First-principles data

Q: What does PET-MAD-S 1.6 (machine-learned potential) give for a neutral Te vacancy in a sheet of HfTe2 (36-atom cell, Te-rich)?
A: The formation energy is 2.21 eV.

Q: What does optB88-vdW give for the Pb_Bi defect in BiTaS₄ (P6̄m2) (substituted fraction x = 1/4) (remark: doubtful: it includes the strain energy of another functional's geometry)?
A: The substitutional energy is 0.19 eV.

Q: What does PET-MAD-S 1.6 (machine-learned potential) give for the cubic cadmium fluoride (111) surface (thickness t = 19.0 Å)?
A: The E_surf is 0.50 J/m².

Task: estimate the PW91 result for a two-dimensional structure of Ge₅SiP₆.
Answer: electron affinity 3.91 eV

Q: What does rev-vdW-DF2 give for the In₃Al₂As₂Sb₃ (100) surface (Imm2) (thickness t = 6.7 Å) (remark: doubtful: the gap is so narrow that the bands may be crossed or inverted)?
A: The calculated band gap is 0.14 eV.

Q: What does r2SCAN+D3(BJ) give for a two-dimensional structure of alpha-silver(II) fluoride (Pbca) (number of layers: 2)?
A: The density of states N(E) averaged over approximately EF ± 0.2 eV is 0.488 states/eV per atom.

Task: estimate the r²SCAN result for P substituting for S (next to 3 Sn) in ZrSn3S8 (R-3m) (1 in 16).
Answer: calculated widest DOS gap near the Fermi level EF 0.446 eV and calculated energy separation between the highest filled and lowest empty states 0.398 eV

Q: What does revTPSS give for the (010) surface of In3PSb2 (Imm2) (6.7 Å film)?
A: The electron affinity is 4.52 eV.

Task: estimate the PBE+D3(BJ) result for the Se_S (q = 0) defect in WMoS₂Se₂ (P6̄m2) (24-atom supercell).
Answer: average displacement of first-nearest-neighbor atoms away from the defect site 0.026 Å and largest displacement magnitude among host-lattice atoms 0.027 Å

Task: estimate the LDA result for a sheet of NbO2 (P63/mmc) (3 layers).
Answer: WF 7.39 eV

Q: What does GGA-PBEsol give for a neutral Ga vacancy (next to 1 Ga, 2 Se and 1 Te) in a sheet of Ga6TeSe5 (36-atom cell, from the pure elements)?
A: The formation energy is 2.08 eV.

Q: What does LDA give for the HgZnS₂ (112̄0) surface (P3m1) (thickness t = 3.9 Å)?
A: The calculated band gap is 2.60 eV.

Q: What does SevenNet-0+D3(BJ) (machine-learned potential) give for a two-dimensional structure of PAsO₄ (Pnma) (number of layers: 2)?
A: The cleavage energy is 0.80 J/m².

Q: What does r²SCAN give for the V_Sb (q = 0) defect in LaZnSbO (P4/nmm) (32-atom supercell)?
A: The average displacement of first-nearest-neighbor atoms away from the defect site is -0.336 Å and the largest displacement magnitude among host-lattice atoms is 0.337 Å.

Q: What does SCAN give for the NaSbSeTe (112̄0) surface (R3m) (thickness t = 8.4 Å) (remark: doubtful: it includes the strain energy of another functional's geometry)?
A: The E_surf is 0.29 J/m².

Task: estimate the GGA-PBEsol result for the MgZnTe₂ (112̄0) surface (R3m) (thickness t = 6.6 Å).
Answer: calculated band gap 1.81 eV

Task: estimate the PET-MAD-S 1.6 (machine-learned potential) result for Sc₆YGa₃N₁₀ (Amm2).
Answer: maximum zone-centre vibrational frequency of the computational cell 775.0 cm-1

Q: What does HSE06@PBE give for SiH (P3̄m1)?
A: The calculated minimum direct energy gap is 2.900 eV.

Task: estimate the GGA-PBEsol result for the In_Ge defect in Ge₂SiN₄ (I4̄2d) (substituted fraction x = 1/8).
Answer: total spin moment ms of the cell 0.999 μ_B and max. atomic spin moment ms 0.106 μ_B

Task: estimate the GGA-PBE result for the C_N defect (4-fold site) in HgTiN₂ (P3m1) (substituted fraction x = 1/18).
Answer: unit-cell edge length a 3.427 Å, lattice parameter c 5.793 Å, avg. dopant–NN distance (4 neighbors) 2.101 Å and relative change in mean atomic volume 0.222 %

Task: estimate the r²SCAN result for a (010) surface slab of Ni₂GeSi (around 12 Å in thickness, indices relative to the ordered structure's axes, outermost Ge exchanged for Sn).
Answer: WF 4.18 eV

Q: What does r2SCAN+D3(BJ) give for the V_O (q = 0) defect (5-fold site) in K₃NbO₈ (I4̄2m) (24-atom supercell)?
A: The calculated widest DOS gap near the Fermi level EF is 3.244 eV and the calculated energy separation between the highest filled and lowest empty states is 3.244 eV.

Task: estimate the r²SCAN result for the Cl_Se defect in CuFeOSe (P3m1) (x_Cl = 25%) (remark: not the ground state).
Answer: density of states N(E) averaged over approximately EF ± 0.4 eV 0.491 states/eV per atom, spin polarization near EF -57.62 %, total spin moment ms of the cell 17.17 μ_B and max. atomic spin moment ms 3.457 μ_B

Q: What does PET-MAD-S 1.6 (machine-learned potential) give for the MgZn₃O₄ (112̄0) surface (P3m1) (thickness t = 4.9 Å)?
A: The E_surf is 1.30 J/m².